C4H6N6O3 [C2/c] / PBEsol+D3(BJ) (remark: doubtful: it includes the strain energy of another functional's geometry) / formation energy: -0.32 eV/atom
Rh2Se6Sr [P-31m] / GGA-PBEsol / volume: 22.8 Å³/atom
CoGe2Hf [P4/nmm] / r²SCAN / lattice constant a: 3.773 Å / lattice constant c: 8.773 Å / density: 10.18 g/cm³ / mean distance to the nearest neighbour: 2.536 Å
Zr5VC6 [C2/m] / SevenNet-0 (machine-learned potential) / shear modulus (Hill average): 139.6 GPa / Young's modulus (Hill average): 353.5 GPa / Poisson's ratio (Hill average): 0.266 / longitudinal speed of sound in a polycrystal: 8.301 km/s / transverse speed of sound in a polycrystal: 4.686 km/s / elastic Debye temperature: 666.8 K
α-nickel(II) sulfide, -0.75% equibiaxial strain in (0001) / GGA-PBEsol / density of states within about 0.2 eV of the Fermi level: 0.620 states/eV per atom / energy relative to the unstrained cell: 1.191 meV/atom / mean in-plane stress, positive in tension: -1.881 GPa
Nb2PtS4Se2 [C2/m], -2.4% equibiaxial strain in (010) / HSE06+D3(BJ) / calculated band gap: 0.00 eV
BaMgLa2O5 [Immm] / r²SCAN / lattice constant a: 3.887 Å / lattice constant b: 6.047 Å / lattice constant c: 11.88 Å / density: 6.176 g/cm³ / mean distance to the nearest neighbour: 2.291 Å
Al2TaTi2W3 [C2] / PET-OMat-S (machine-learned potential) / shear modulus (Hill average): 71.69 GPa / Young's modulus (Hill average): 189.5 GPa / Poisson's ratio (Hill average): 0.321 / longitudinal speed of sound in a polycrystal: 4.907 km/s / transverse speed of sound in a polycrystal: 2.518 km/s / elastic Debye temperature: 331.9 K